The band of the bend of OH bonded to Hf and Si (one mode per cell) at the reacting site after the step O-HfI3* + H → O-HfI2* + HI (earlier: HfI4 binds at O-H and loses I as HI) on Q³ α-cristobalite SiO2(101) surface (4.9 SiOH nm⁻²) (in-plane cell area of 1.6 nm²) was studied in r2SCAN+rVV10 (remark: such values missed their lab check in r2SCAN+rVV10; the product may have lower forms), where its harmonic vibrational wavenumber ν̃ equals 1125 cm-1 and its vibrational wavenumber in the harmonic approximation with hydrogen exchanged for deuterium equals 854 cm-1.